| crystal | space group | theory | result |
|---|---|---|---|
| KNa2TlCl4 | P2/m | r2SCAN+rVV10 | centre of gravity of the occupied Cl 3p states with respect to the top of the valence band -1.79 eV |
| F7Rb3V2 | I4/mmm | DFT-HSE06 | calculated bandgap 3.54 eV |
| HgCd2O3 | R-3m | DFT-r2SCAN | formation energy per atom -0.98 eV per atom |
| CeCuSi | P6_3/mmc | DFT-r2SCAN | shear modulus G 52.4 GPa; Young's modulus 129 GPa; Poisson's ratio (μ) 0.23; ρ 6.26 g/cm^3; incompressibility K 79.1 GPa; universal anisotropy index (5G_V/GR + KV/KR − 6) 0.23 |